Calculated properties

Task: estimate the r²SCAN result for a (100) slab of intermetallic Zr4CoPd (P4/mcc) (no spin).
Answer: surface energy 1.56 J/m2

Q: What does LDA give for a (013) slab of gallium aluminum nitride Ga3AlN4 (Pm)?
A: The surface energy is 2.21 J/m2.

Q: What does r2SCAN+rVV10 give for the (100) surface of Sc2GeTe4 (C2/m) (remark: may be polar)?
A: The surface energy is 0.63 J/m2.

Task: estimate the r2SCAN+rVV10 result for a (10-17) slab of mercury indium telluride HgIn2Te (R-3m).
Answer: surface energy 0.49 J/m2

Q: What does r²SCAN give for a (10-2) slab of sodium copper selenide NaCuSe2 (P21/c)?
A: The surface energy is 0.25 J/m2.

Task: estimate the r2SCAN+rVV10 result for the (10-1) surface of Sb3Te2Se2 (C2/m) (remark: perhaps lowered by a distortion).
Answer: surface energy 0.21 J/m2

Task: estimate the r²SCAN result for the (011) surface of SnGeS2 (Pmc21).
Answer: surface energy 0.26 J/m2

Q: What does r2SCAN+rVV10 give for a (001) slab of intermetallic Y2IrGa3 (Pmc21)?
A: The surface energy is 1.56 J/m2.

Q: What does r2SCAN+rVV10 give for a (21-32) slab of intermetallic SrAl5 (P6/mmm)?
A: The surface energy is 0.98 J/m2.

Task: estimate the r²SCAN result for a (10-11) slab of intermetallic TmCuPb (P63mc).
Answer: surface energy 1.30 J/m2

Task: estimate the r²SCAN result for a (301) slab of bismuth oxide Bi13O20 (I23).
Answer: surface energy 0.49 J/m2

Q: What does r²SCAN give for a (111) slab of silver palladium sulfide AgPd5S8 (F-43m)?
A: The surface energy is 0.64 J/m2.

Task: estimate the r²SCAN result for a (010) slab of tantalum vanadium silicide Ta3V7Si6 (Cm).
Answer: surface energy 2.41 J/m2

Q: What does r2SCAN+rVV10 give for the (001) surface of PdCd8In15Ge8As32 (I-4)?
A: The surface energy is 0.89 J/m2.

Q: What does r²SCAN give for a (100) slab of Ba5Sb2O2 (Pnma)?
A: The surface energy is 0.48 J/m2.

Task: estimate the r²SCAN result for the (10-11) surface of Hf3Ti2Ge3 (P63/mcm).
Answer: surface energy 2.17 J/m2

Task: estimate the r2SCAN+U result for a (010) slab of manganese metasilicate clinopyroxene.
Answer: surface energy 0.91 J/m2

Task: estimate the r2SCAN+rVV10 result for a (130) slab of intermetallic CaBi2 (Cmcm).
Answer: surface energy 0.57 J/m2

Task: estimate the r2SCAN+rVV10 result for a (112) slab of indium bismuth telluride In4BiTe2 (I41/amd).
Answer: surface energy 0.35 J/m2

Q: What does r²SCAN give for a (101) slab of Bi17In6SbO36 (P1)?
A: The surface energy is 0.44 J/m2.

Task: estimate the r²SCAN result for the (110) surface of La2Pt2O7 (Fd-3m) (remark: may be polar).
Answer: surface energy 1.43 J/m2

Task: estimate the r²SCAN result for a (20-21) slab of intermetallic YRh5 (P6/mmm).
Answer: surface energy 1.93 J/m2

Task: estimate the r²SCAN result for the (210) surface of Cs2FeO4 (Pnma).
Answer: surface energy 0.25 J/m2

Task: estimate the r²SCAN result for a (10-11) slab of BaCu2GeS4 (P3121) (remark: may be polar).
Answer: surface energy 0.57 J/m2

Q: What does r²SCAN give for a (112) slab of strontium iridium germanide SrIr4Ge6 (I-42m)?
A: The surface energy is 1.26 J/m2.

Q: What does r²SCAN give for a (01-11) slab of barium calcium magnesium oxide BaCa7Mg4O12 (P3m1)?
A: The surface energy is 0.57 J/m2.

Task: estimate the r2SCAN+rVV10 result for a (10-11) slab of nickel selenide Ni3Se8 (R-3).
Answer: surface energy 0.56 J/m2

Q: What does r²SCAN give for a (132) slab of gallium aluminum nitride Ga2AlN3 (Imm2)?
A: The surface energy is 2.20 J/m2.

Task: estimate the r²SCAN result for a (110) slab of lead magnesium mercury selenide PbMg8Hg3Se12 (P1).
Answer: surface energy 0.46 J/m2

Task: estimate the r²SCAN result for a (010) slab of lead zirconium ruthenium oxide Pb15Zr16RuO48 (P1) (remark: may be polar).
Answer: surface energy 0.83 J/m2

Task: estimate the r2SCAN+rVV10 result for a (210) slab of intermetallic Sc6Os7Al16 (Fm-3m).
Answer: surface energy 2.21 J/m2

Q: What does r²SCAN give for a (100) slab of tantalum niobium carbide TaNb5C4 (C2/m)?
A: The surface energy is 2.24 J/m2.